| Crystal | System | Theory | Remark | Result |
|---|---|---|---|---|
| Si3N4 (amorphous, with F and NH, rearranged) | one impact of a neutral 50 eV Ar atom, incident at 75° from the normal, on a line that passes 1.95 Å from F 0.4 Å below the top and 1.99 Å from H 0.7 Å above the top, slab at 0 K, depths below the host's highest atom, negative above it | r2SCAN molecular dynamics | one trajectory, not a mean; a learned potential made the glass | rise in potential energy 25.9 fs into the simulation 0.00 eV; rise in potential energy 30.1 fs into the simulation 0.03 eV; rise in potential energy 55.5 fs into the simulation 0.22 eV; rise in potential energy 76.8 fs into the simulation 7.22 eV; rise in potential energy 100.2 fs into the simulation 4.47 eV; rise in potential energy 127.9 fs into the simulation 5.64 eV |
| α-cristobalite SiO2(101) (4.9 F/nm²) with 3.7 HF/nm² added | recoil ejection of OSiF2(OH) from the surface, recoil: 12.48 eV to whole OSiF2(OH), direction: outward normal, surface attachment: 1 O-Si bond, depth of group's O below highest atom: 2.60 Å, cell: 1.63 nm², temperature: 0 K, one trajectory | r2SCAN molecular dynamics | - | rise in potential energy 152.47 fs into the simulation 9.07 eV; rise in potential energy 195.97 fs into the simulation 9.09 eV; rise in potential energy 248.18 fs into the simulation 8.72 eV |